Computed values

We ran PBEsol on orthorhombic AuIn4 (space group Ccce) and found that its density of states within about 0.2 eV of the Fermi energy is 0.379 states/eV per atom.